| formula | symmetry | case | method | result |
|---|---|---|---|---|
| trigonal Ba3O9Sn2Zr | P-3m1 | cell parameters taken from Sr3ZrSn2O9 | r2SCAN meta-GGA | theoretical direct gap Eg,dir 4.395 eV |
| cubic InO3Pb | Pm-3m | - | DFT (PBEsol) | calculated density 8.572 g/cc; mean nearest-neighbour distance 2.249 Å; length of lattice vector a 4.154 Å; average distance from the In site to its 6 nearest neighbors 2.077 Å |
| Fe2Co2PtNi | P4mm | - | DFT (PBEsol) | total magnetic moment per atom 1.66 Bohr magnetons per atom |
| trigonal BiNb2S4Sb | P-3m1 | - | PET-OMAD-S (machine-learned potential) | volume per atom 20.8 Å3/atom |
| rhombohedral LaO6SbZn2 | R-3 | - | MACE-MPA-0 (machine-learned potential) | polycrystalline shear modulus in the Voigt-Reuss-Hill approximation 45.68 GPa; VRH Young's modulus 122.4 GPa; elastic modulus C11 222.7 GPa; elastic modulus C12 104.9 GPa; elastic modulus C13 83.08 GPa; elastic modulus C33 170.7 GPa |
| monoclinic I3P3Sc8 | C2/m | - | DFT (PBE) | length of lattice vector a 25.65 Å; unit-cell edge length b 3.747 Å; c-axis lattice parameter 7.073 Å; calculated density 4.155 g/cc; mean nearest-neighbour distance 2.696 Å; cell angle beta (conventional cell) 101.6 deg |
| SSeW | - | 2D sheet | r2SCAN meta-GGA | electron affinity 3.84 eV |
| tetragonal HfNbO6Sr2 | P4/mmm | uniaxial strain ∥ [001]: +1.5% | PET-OMat-S (machine-learned potential) | volume per atom 14.1 Å3/atom |
| orthorhombic GeO8Ti3 | Cmmm | (010) in-plane biaxial strain of +2.4% | GFN1-xTB (tight binding) | orientationally averaged effective hole mass (harmonic average) 0.988 m_0; energy relative to the unstrained structure 12.81 meV per atom; average in-plane stress (tensile positive) 8.770 GPa |
| NTi | - | cell parameters taken from HfN | DFT (PBEsol) | mean nearest-neighbour distance 2.248 Å; average distance from the Ti site to its 6 nearest neighbors 2.248 Å |
| monoclinic ordered Cd0.25Zn0.75Te | Pm | - | DFT (PBEsol) | volume per atom 29.2 Å3/atom |
| orthorhombic MgSe3Zn2 | Imm2 | uniaxial strain ∥ [001]: +1.5% | DFT (PBEsol) | volume per atom 23.7 Å3/atom |
| trigonal As2O6Sr | P-31m | at 4 GPa | DFT-LDA | volume per atom 11.9 Å3/atom |
| trigonal NbS3TeW | P3m1 | (0001) in-plane biaxial strain of +2.4% | PBE+D3(BJ) | volume per atom 19.8 Å3/atom |
| monoclinic Hf3O8Si | C2/m | - | DFT (PBEsol) | volume per atom 11.3 Å3/atom |
| monoclinic Al2Be2CuZn | Pm | - | DFT (PBE) | volume per atom 13.7 Å3/atom |